Calculated properties

clean Ru(0001) surface versus an a-SiO2 surface with 4.1 OH groups per nm², initial uptake of tricarbonyl(trimethylenemethane)ruthenium after the inhibitor aniline (100 Pa; a layer with a one-molecule gap in each cell wherever it stays), gas-phase precursor at a pressure of 10 Pa | transition-state theory on rev-vdW-DF2//r2SCAN+rVV10 (no better than guessing on published processes) (remark: this method missed its lab check on sticking probabilities; first steps on ideal surfaces, not a film's selectivity; one patch of a glass that a learned potential made; the limits are for a further step that takes 1 s or no time; the reference surface relaxed to a lower form; the slab has a lower form; this approach missed its lab check on selectivity; uptake on Ru(0001) may be too high) | lower bound on log10(r_uptake on Ru(0001) / r_uptake on SiO2) at 250 °C 7.9 | lower bound on log10(r_uptake on Ru(0001) / r_uptake on SiO2) at 350 °C 7.5 | upper limit of log10 of the uptake rate on Ru(0001) over that on SiO2 at 250 °C 10.3 | upper limit of log10 of the uptake rate on Ru(0001) over that on SiO2 at 350 °C 11.6